Task: estimate the DFT (r2SCAN) result for the (10-11) surface plane of Cu2 Pd1 Sn4 in R-3m, rhombohedral (11.0-Å-thick slab).
Answer: surface energy 0.7 J/m2

Q: What does DFT (r2SCAN) give for the (101) surface plane of Mo8 W1 in I4/mmm, tetragonal (8.9-Å-thick slab)?
A: The surface energy is 3.5 J/m2.